First-principles data

* ZrN (space group Fm-3m), Nb substituting for Zr at the cation-centred (111) coherent twin boundary: r2SCAN (remark: not checked against measurements; the reference site may not be converged) segregation energy (on the site nearest the fault plane, negative if bound) -0.041 eV, change in the fault energy per 1% of sites (estimated for a dilute random solution) 0.4 mJ/m²
* reaction Ti(CH3NCH2)(N(CH3)2)3* → Ti(N(CH3)2)3* + CH3NCH2* on Si/Ti-terminated Ti5Si3(0001): harmonic transition-state theory on optB88-vdW//rev-vdW-DF2 (remark: the same calculation in rev-vdW-DF2 missed its lab check on barriers; the program warned about an electronic state; no saddle, as the path falls straight to the products) log10 of the forward rate constant in s⁻¹ (200 °C) 11.7, log10 of the forward rate constant in s⁻¹ (300 °C) 11.8, log10 of the forward rate constant in s⁻¹ (400 °C) 11.9, log10 of the backward rate constant in s⁻¹ (300 °C, per site at unit coverages) 0.0
* bare (1-102) surface of α-Al2O3, ordered monolayer of the sulfonic acid C6H6O3S (R-SO3H → RSO3* + H*, R = phenyl, H* on a surface anion), 4.11 molecules per nm², 2 per cell: rev-vdW-DF2 mean number of bonds to the surface 2 per molecule, mean bond length from the molecule's O to the surface's Al 1.92 Å
* B-Nb2O5 (space group C2/c), Zr on Nb's site: r2SCAN with HSE06 band edges (remark: less sure for a partly filled d or f shell; the host's gap is unsure; this method missed its lab check) transition level above valence band (+1/-1) 1.10 eV, transition level below conduction band (+1/-1) 2.96 eV
* MoC (space group P-6m2), Zn on C's site: r2SCAN (remark: not checked against measurements) solution energy (against bulk Zn and diamond) 5.81 eV
* TiN(111) with a full monolayer of NH in the next-layer N positions, reaction N-H* + SiH2Cl2 → N-SiH2Cl* + HCl (first ligand exchange), 0.93 nm² cell: transition-state theory on rev-vdW-DF2//r2SCAN+rVV10 (remark: r2SCAN+rVV10 missed its lab check on barriers) log10 of the rate constant of crossing the barrier in s⁻¹ (from the adsorbed state, 300 °C) 7.2, log10 of the rate constant of crossing the barrier in s⁻¹ (from the adsorbed state, 400 °C) 7.8
* BP (space group F-43m), in tension along [100], other stresses relaxed: r2SCAN lowest phonon frequency (over a small supercell's wavevectors without the translations, negative if imaginary, at 20% tensile strain) 6.99 THz, lowest phonon frequency (over a small supercell's wavevectors without the translations, negative if imaginary, at 27.5% tensile strain) 4.67 THz
* bilayer of GaSe-type Ga2SSe (S-Ga-Ga-Se from the bottom) on GaS sliding from AbbA BccB to AbbA CaaC stacking, sites lettered from the bottom, anions in capitals, strained to a common lattice: rev-vdW-DF2 (remark: not checked against measurements; sensitive to the choice of valence shells) interlayer binding energy (in AbbA BccB stacking) 15.67 meV/Å², sliding barrier (out of AbbA BccB stacking) 14.46 meV per unit cell, sliding barrier per area (out of AbbA BccB stacking) 1.257 meV/Å², sliding barrier (out of AbbA CaaC stacking) 14.21 meV per unit cell, peak interlayer shear stress (out of AbbA BccB stacking) 300 MPa
* the reaction IrH(CO)4* → Ir(CO)4* + H* on Ir(111) precovered with 5.8 CO per nm², 1.03 nm² cell: r2SCAN+rVV10//rev-vdW-DF2 (remark: the same calculation in rev-vdW-DF2 missed its lab check on clean surfaces' barriers; the layer rearranges into a higher form than its reference, and a lower one may exist; an adsorbed state may be short-lived; it may split as it lands; only an estimate, as no saddle converged) activation barrier from the adsorbed reactant 0.21 eV
* wurtzite GaN (space group P63mc), P_{N}–N_{i}, charge 0, Cs symmetry: HSE06 at r2SCAN's lattice bond length N-P (at the defect) 1.615 Å
* a-In-Sn-Zn-O (In:Sn:Zn = 3:1:2) containing an H_i defect, 145-atom sample no. 6: r2SCAN (remark: a learned potential made the glass; the activation energy is too high, to judge by measurements on In-Ga-Zn oxides) long-range migration barrier from the deepest site (charge +1) 1.21 eV
* Si(110), with one H on each top Si atom, etch step (*Si)(*SiH)2SiH + F2(g) → (*Si)(*SiH)SiHF + *SiHF (F2 breaking the Si-Si chain bond), 1.25 nm² cell: r2SCAN+rVV10 (remark: the molecule's second half may instead land elsewhere or escape) change in the cell's outward dipole (with the products adsorbed, from the surface before the step) -0.11 e Å
* amorphous In-Ga-Zn-O (In:Ga:Zn = 2:3:1), Ga atom (bonded to 5 O; to 6 O without the defect; 3.97 Å from the defect) at an O vacancy (charge +2; the missing O was bonded to 3 In and 1 Ga; nearest metals In at 2.4 Å, In at 2.4 Å, In at 2.5 Å, Ga at 2.6 Å and Ga at 2.6 Å): r2SCAN (remark: such values missed their lab check; a learned potential made the glass; includes a lasting rearrangement of the glass) quadrupole coupling C_Q of ⁷¹Ga 13.5 MHz, field-gradient asymmetry η 0.59
* MgO (space group Fm-3m), Na_{i}, charge +1, no free-carrier scattering, 1e20 defects/cm³: PBEsol (partly with r2SCAN force constants) + T-matrix and Boltzmann transport (remark: the same calculation in r2SCAN missed its lab check on dopants that give free carriers; the defect's scattering is probably a little low; may not be converged in the phonon mesh) lattice thermal conductivity at 200 K 46.5 W/(m K), lattice thermal conductivity at 400 K 27.1 W/(m K), lattice thermal conductivity at 600 K 18.7 W/(m K)
* hydroxylated m-ZrO2(-111) at a bridging OH coverage of 4.5 nm⁻², surface O atom (bonded to H and Zr, and to Si of the adsorbate; 0.9 Å above the adsorbate-free surface's top heavy atom) beside intact adsorbed SiH3(NiPr2), coverage 0.75 per nm²: r2SCAN on r2SCAN+rVV10 geometries (remark: a bond of the surface opens) Bader charge of O (ground state) -1.39 e, Bader charge of O (with the core hole, counting its charge) -1.03 e
* an O vacancy near the interface of SiO2 on Si(001) (model 3), 4.2 Å into the amorphous SiO2 from interface 1, at a site bonded to 2 Si: HSE06 (remark: one site in one model) net spin moment (charge state 0) 0.00 μB, shortest distance across the vacancy, Si-Si (charge state 0) 2.42 Å